{"compound": "bare TiN(100)", "system": "reaction [C2H6N]* + RuCpEt(CO)2 → [C2H6N]Ru(C5H5)Et(CO)* + CO (RuCpEt(CO)2 = dicarbonyl(cyclopentadienyl)(ethyl)ruthenium) at a full inhibitor layer of bis(dimethylamino)dimethylsilane (bound by SiMe2(NMe2)2 → SiC4H12N* + C2H6N*; 1.1 per nm²), 1.78 nm² cell", "method": "r2SCAN+rVV10", "remark": "an unconfirmed saddle; its electronic state is in doubt", "transition-state Bader charge of the reacting N atom [e]": -1.07, "transition-state Bader charge of the reacting Ru atom [e]": 0.90, "transition-state Bader charge of the reacting C atom [e]": 1.13}
{"compound": "AlN(0001), with NH2 on three in four of the top Al atoms and NH3 on the rest, carrying the product of Ru(chd)(CO)3 → Ru(chd)(CO)2* + CO", "system": "reaction Ru(chd)(CO)2* + H2 → Ru(chd)(CO)2(H2) (which leaves the surface), 1.00 nm² of surface per supercell", "method": "r2SCAN+rVV10", "remark": "the polar slab has an unscreened field; the surface rearranged as it relaxed", "transition-state Bader charge of the reacting N atom [e]": -1.47, "transition-state Bader charge of the reacting Ru atom [e]": 0.77}